LaCoSb (space group I41md) by r2SCAN+rVV10 -> formation energy per atom -0.61 eV/atom
V4GaPb (space group P4/mmm, No. 123) by DFT-LDA -> formation energy per atom -0.01 eV/atom
Y3Pt2Ag3 (space group P-62m, No. 189) by r2SCAN meta-GGA -> formation energy per atom -0.81 eV/atom
MoMn3Te4 (space group P-43m, No. 215) by DFT (PBEsol) (remark: doubtful) -> formation energy per atom 0.04 eV/atom
TaNbCN (space group C2/m, No. 12) by DFT (PBEsol) -> formation energy per atom -0.95 eV/atom
La3Au2Sn4 (space group C2/m, No. 12) by SevenNet-0 (machine-learned potential) -> formation energy per atom -0.79 eV/atom
Na3SeO4F (space group I4/mcm) by r2SCAN meta-GGA -> formation energy per atom -1.77 eV/atom
CsTlAg2Br4 (space group I222, No. 23) by SOGGA -> formation energy per atom -0.84 eV/atom
CrPt4AuP (space group P4/mmm, No. 123) by r2SCAN meta-GGA -> formation energy per atom -0.34 eV/atom
Sc2Ni2Zn (space group Immm, No. 71) by r2SCAN meta-GGA -> formation energy per atom -0.50 eV/atom
ZrPt6Cu (space group P4/mmm, No. 123) by HSE06 hybrid DFT (remark: doubtful: it includes the strain energy of another functional's geometry) -> formation energy per atom -0.72 eV/atom
MnOBr (space group Pmmn, No. 59) by HSE06 hybrid DFT (remark: doubtful: it includes the strain energy of another functional's geometry) -> formation energy per atom -1.39 eV/atom